According to PBEsol+DMFT, Al2Co2Si in P-3m1, trigonal (+1% uniaxial strain along [0001]) has a largest lasting moment of a d shell in the paramagnet of 0.111 μB, a largest instantaneous moment of a d shell of 1.314 μB and a mass enhancement of the quasiparticles of 1.266.
At the PBEsol+DMFT level, Zr2NbC2 in C2/c shows a largest lasting moment of a d shell in the paramagnet of 0.083 μB, a largest instantaneous moment of a d shell of 1.667 μB and a mass enhancement of the quasiparticles of 1.028.
According to PBEsol+DMFT, CoGe2Ir in Pmn2_1, orthorhombic has a largest lasting moment of a d shell in the paramagnet of 0.229 μB, a largest instantaneous moment of a d shell of 1.401 μB and a mass enhancement of the quasiparticles of 1.297.
At the PBEsol+DMFT level, AlLa2Rh2Si in P4mm, tetragonal shows a largest lasting moment of a d shell in the paramagnet of 0.000 μB, a largest instantaneous moment of a d shell of 1.187 μB and a mass enhancement of the quasiparticles of 1.021.
At the PBEsol+DMFT level, FeCoPt2Ni4 in C222 shows a largest lasting moment of a d shell in the paramagnet of 2.665 μB and a largest instantaneous moment of a d shell of 2.864 μB.
At the PBEsol+DMFT level, NiGe2 (nickel digermanide) in Fm-3m, cubic shows a largest lasting moment of a d shell in the paramagnet of 0.027 μB, a largest instantaneous moment of a d shell of 0.985 μB and a mass enhancement of the quasiparticles of 1.103.
According to PBEsol+DMFT, Fe2CrCSn in P4/mmm (+3% uniaxial strain along [001], other dimensions held) has a largest lasting moment of a d shell in the paramagnet of 1.349 μB, a largest instantaneous moment of a d shell of 2.409 μB and a mass enhancement of the quasiparticles of 3.412.
At the PBEsol+DMFT level, NbV in Cmmm, orthorhombic shows a largest lasting moment of a d shell in the paramagnet of 0.423 μB, a largest instantaneous moment of a d shell of 1.933 μB and a mass enhancement of the quasiparticles of 1.319.
At the PBEsol+DMFT level, Cu4NiTa in F-43m, cubic (on the lattice of TaPtCu4) shows a largest lasting moment of a d shell in the paramagnet of 0.073 μB, a largest instantaneous moment of a d shell of 1.025 μB and a mass enhancement of the quasiparticles of 1.095.
According to PBEsol+DMFT, Al3CuNiPt in P4mm, tetragonal has a largest lasting moment of a d shell in the paramagnet of 0.031 μB, a largest instantaneous moment of a d shell of 0.920 μB and a mass enhancement of the quasiparticles of 1.049.
According to PBEsol+DMFT, MnOsAl in P4/nmm (+1% uniaxial strain along [100]) has a largest lasting moment of a d shell in the paramagnet of 0.536 μB, a largest instantaneous moment of a d shell of 2.045 μB and a mass enhancement of the quasiparticles of 1.376.
According to PBEsol+DMFT, Au2MgMn2Sn in Imm2, orthorhombic (remark: not the ground state) has a largest lasting moment of a d shell in the paramagnet of 3.727 μB and a largest instantaneous moment of a d shell of 3.819 μB.